Meep, on r2SCAN+U run on IrV₇O₁₆ (Cmmm), gap: HSE06, wavelength: 365, period: 100, width: 30, height: 250 finished: polarization extinction ratio (PER) of the wire grid at 365 nm = 31.9 dB, pass-axis transmittance of the wire grid at 365 nm = 59 %
Meep, on r2SCAN with the gap of HSE06 run on Ca₁₂Al₈Sb₁₅As (Pm) finished: polarization extinction ratio (PER) of the wire grid at 365 nm = 65.2 dB, pass-axis transmittance of the wire grid at 365 nm = 58 %
Meep, on r2SCAN run on Re₃C (R3̄c) finished: polarization extinction ratio (PER) of the wire grid at 365 nm = 40.7 dB, pass-axis transmittance of the wire grid at 365 nm = 63 %
Meep, on r2SCAN run on Np₃O₈ (trineptunium octoxide) (Pm), gap: own, wavelength: 365, period: 100, width: 30, height: 150 finished: polarization extinction ratio (PER) of the wire grid at 365 nm = 15.4 dB, pass-axis transmittance of the wire grid at 365 nm = 72 %